Computed values

Hf2ZnC (11-20) surface (R-3m), 8.1-Å-thick slab
functional: hybrid DFT (HSE06)
calculated E_gap: 0.0 eV

FeAg4Pd2Cu2 (Cm)
functional: EAM (force field)
V/N: 15 A^3/atom

FePt4Pd, film, in (101) orientation,, thickness ~11 Å, Au replacing the outermost Pt atoms
functional: DFT (r2SCAN)
N(E) within ~0.2 eV of E_F: 0.895 states/eV per atom
spin polarisation near the Fermi level: -27.59 %
maximum local spin moment: 3.349 μ_B

Ca6Al2O (C2/m)
functional: DFT (PBEsol)
N(E) within ~0.4 eV of E_F: 0.749 states/eV per atom

Hf4CuZn3 (110) surface (P4/mmm), 11.4-Å-thick slab
functional: DFT (r2SCAN)
vacuum work function: 4.3 eV

NiGaSn2O6 (R3)
functional: BLYP
remark: doubtful: it includes the strain energy of another functional's geometry
E_f: -1.2 eV/atom

Li2PtH6 (111) surface (Fm-3m), 7.6-Å-thick slab
functional: DFT (r2SCAN)
calculated E_gap: 3.9 eV

CaPbMoO5 (Imm2)
functional: BEEF-vdW
onset of the high-absorption region (α ≥ 10/μm): 2.693 eV
optical reflectivity at a wavelength of 589 nm: 17.57 %
refractive index at a wavelength of 589 nm: 2.444
optical extinction coefficient at a wavelength of 589 nm: 0.000
refractive index at a wavelength of 193 nm: 2.457
optical extinction coefficient at a wavelength of 193 nm: 1.222

Hf2TaNbC4 (I4/mmm), point defect Cl_C (next to 4 Hf, 1 Nb and 1 Ta), 1/16 substitution
functional: BLYP
N(E) within ~0.4 eV of E_F: 0.285 states/eV per atom

Mn12Ge5 (R32), neutral Mn-on-Ge antisite (10-fold site), 34-atom cell, Mn-rich
functional: DFT (r2SCAN)
energy of formation: 1.4 eV

WSb2S (110) surface (C2/m), 9.4-Å-thick slab
functional: N12
calculated E_gap: 0.0 eV

GdVO4 (I41/amd), Eu substituting for Gd, 1 in 6
functional: DFT (PBEsol)
ΔE_sub: 1.7 eV

Cs2CuMnCl6 (I4/mmm)
functional: r²SCAN+rVV10
maximum local spin moment: 4.240 μ_B

SrMnF6 (R-3m)
functional: HISS
net spin moment: 0.4 μB per atom

BaAuGe2 (001) surface (Cmcm), 8.9-Å-thick slab
functional: DFT (PBEsol)
γ_surf: 0.8 J/m2

Hf3ZrIn3 (P63/m), (0001) surface, 12.5 Å film
functional: HISS
calculated E_gap: 0.0 eV

Nb5Bi (C2/m)
functional: hybrid DFT (HSE06)
N(E) within ~0.4 eV of E_F: 0.584 states/eV per atom

Yb2SnGe2 (P4/mbm), point defect Al_Ge, 1/12 substitution
functional: DFT (r2SCAN)
remark: doubtful: the average over energy may be far from the value at the Fermi level itself, and can even change the other way
N(E) within ~0.4 eV of E_F: 4.202 states/eV per atom

Mg2C3 (Pnnm), point defect Li_Mg, 1/16 substitution
functional: DFT (r2SCAN)
a: 5.283 Å
cell parameter along the b axis: 6.465 Å
c: 3.662 Å
⟨d⟩ from the doped site to its 5 NNs: 2.337 Å
atomic volume change ΔΩ/Ω_0: -0.144 %

Sr5Si2As (I4/mcm)
functional: DFT (r2SCAN)
N(E) within ~0.4 eV of E_F: 0.307 states/eV per atom

BaY2NiO5 (Immm)
functional: hybrid DFT (HSE06)
remark: not the ground state
net spin moment: 0.2 μB per atom

Sn2PbSi3C4Ge2 (P1)
functional: PET-OMat-S (machine-learned potential)
V/N: 17 A^3/atom

CaBe2Ge2-type ThCo2P2, point defect Sb_P (4-fold site), 1/12 substitution
functional: DFT (r2SCAN)
ΔE_sub: 2.5 eV

SrScCuSeTe2 (Cmcm)
functional: DFT (PBEsol)
remark: without LO-TO splitting
top zone-centre optical mode: 230 cm⁻¹

Ti2MoC2Si (P3m1), neutral point defect Mo_Ti (site 3 of 4), 48-atom supercell, elemental reference states
functional: hybrid DFT (HSE06)
remark: doubtful: it includes the strain energy of another functional's geometry
energy of formation: 1.8 eV

W4NiIr5Co6 (P1), close pair
functional: hybrid DFT (HSE06)
remark: doubtful: it includes the strain energy of another functional's geometry
pair interaction energy E_int (negative values indicate attraction): 0.149 eV

MgNb2Ir2 (P4/mbm), Ta substituting for Nb, 1 in 12
functional: hybrid DFT (HSE06)
N(E) within ~0.4 eV of E_F: 0.454 states/eV per atom

MnPt3O6 (Cmmm), neutral point defect V_Pt (6-fold site), 30-atom supercell, elemental reference states
functional: DFT (PBEsol)
remark: not the ground state
energy of formation: 0.9 eV

ZnCdAc4O8 (Cmmm)
functional: hybrid DFT (HSE06)
mass density: 9.158 g/cm³
mean distance to the closest neighbouring atom: 2.209 Å
a: 5.791 Å
cell parameter along the b axis: 13.14 Å
c: 5.783 Å
mean Zn–neighbor distance (4 nearest neighbors): 1.960 Å

Co2Ni2CuRu2 (Pm)
functional: DFT (r2SCAN)
remark: doubtful
mixing energy relative to Co2Ni2Cu3 and Co2Ni2Ru3 in the R3m structure: 52.46 meV per atom

Ba2AgAuAs2 (P-6m2), (11-20) surface, 6.8 Å film
functional: r²SCAN+SOC
IP: 3.6 eV

ordered In0.75Ga0.25Te, 2D form
functional: vdW-DF-cx
remark: doubtful: it includes the strain energy of another functional's geometry
E_f: -0.2 eV/atom